DFT results

[MS2] orthorhombic CuIrNi2Al4 (Pmm2): formation enthalpy = -0.62 eV/atom
[mBEEF] Mg2Cd3ZnO6 (C2): formation enthalpy = -1.76 eV/atom
[WC] LuScAl2O6 (R3) (remark: doubtful: it includes the strain energy of another functional's geometry): formation enthalpy = -3.31 eV/atom
[HSE06] tetragonal NbRh3Ga2 (P4/mmm): formation enthalpy = -0.86 eV/atom
[PET-OMat-S (machine-learned potential)] rhombohedral Ga3AlP3As (R3m): formation enthalpy = -0.43 eV/atom
[MACE-MPA-0 (machine-learned potential)] rhombohedral InFeNAs (R3m): formation enthalpy = 0.20 eV/atom
[vdW-DF-cx] tetragonal GaAl2P2Sb (I-4m2) (remark: doubtful: it includes the strain energy of another functional's geometry): formation enthalpy = -0.32 eV/atom
[MACE-MPA-0 (machine-learned potential)] tetragonal Mg2LiInS4 (I-42m): formation enthalpy = -1.19 eV/atom
[PBEsol] trigonal TiSi3C4 (P3m1): formation enthalpy = -0.17 eV/atom
[PET-OMat-S (machine-learned potential)] orthorhombic CuAlSeTe (I212121): formation enthalpy = -0.46 eV/atom
[RPA@r²SCAN] Hf2AgCu (P4mm): formation enthalpy = -0.10 eV/atom
[PBEsol] monoclinic KSc2NbO6 (C2/m): formation enthalpy = -2.98 eV/atom
[HSE06] hexagonal KLaPo2 (P63/mmc): formation enthalpy = -1.48 eV/atom
[r2SCAN] monoclinic HfZrTaN3 (C2/c): formation enthalpy = -1.61 eV/atom
[r²SCAN+rVV10+SOC] monoclinic TaW2Ru (C2/m): formation enthalpy = -0.01 eV/atom
[BEEF-vdW] rhombohedral BaCu3Si (R3m): formation enthalpy = -0.14 eV/atom
[mBEEF] rhombohedral MgLa2HfO6 (R3): formation enthalpy = -3.67 eV/atom
[PBEsol] monoclinic Y5Ta2O12 (C2/m): formation enthalpy = -3.42 eV/atom
[PBEsol] cubic TiTaNb2 (F-43m): formation enthalpy = 0.04 eV/atom
[AM05] GaAl6As5Bi2 (R3m) (remark: doubtful: it includes the strain energy of another functional's geometry): formation enthalpy = -0.18 eV/atom
[PET-OMAD-S (machine-learned potential)] tetragonal Al5P3As2 (I-4m2): formation enthalpy = -0.51 eV/atom
[r²SCAN+SOC] RuPtCuAl3 (Amm2): formation enthalpy = -0.56 eV/atom
[WC] MgGa2Ge (P4/mmm): formation enthalpy = -0.06 eV/atom
[SCAN] orthorhombic Y2PdGe (Amm2): formation enthalpy = -1.03 eV/atom
[HSE06] rhombohedral In5As3Sb2 (R3m) (remark: doubtful: it includes the strain energy of another functional's geometry): formation enthalpy = -0.28 eV/atom
[HSE06] hexagonal ZrIrAl (P63/mmc) (remark: doubtful: it includes the strain energy of another functional's geometry): formation enthalpy = -0.83 eV/atom
[LDA] tetragonal KAuS2 (P4/mbm) (remark: doubtful: it includes the strain energy of another functional's geometry): formation enthalpy = -0.66 eV/atom
[r2SCAN] monoclinic CaLaN4 (C2): formation enthalpy = -0.82 eV/atom
[r2SCAN] SrPtSn (P4/nmm): formation enthalpy = -0.80 eV/atom
[MACE-MPA-0 (machine-learned potential)] monoclinic MgCd2HgSSe3 (Pm): formation enthalpy = -0.68 eV/atom
[HSE06] rhombohedral Cd2Ni3Si (R-3m): formation enthalpy = -0.24 eV/atom
[LDA] monoclinic CsRb4F5 (C2/m) (remark: doubtful: it includes the strain energy of another functional's geometry): formation enthalpy = -2.85 eV/atom